{"compound": "InWO4", "space_group": "#62", "system": "element: In", "method": "r2SCAN, with a core hole", "average In 3d5/2 core-electron binding energy (CEBE) in the core-hole approach [eV]": 443.58, "maximum In 3d5/2 BE difference between sites [eV]": 0.07}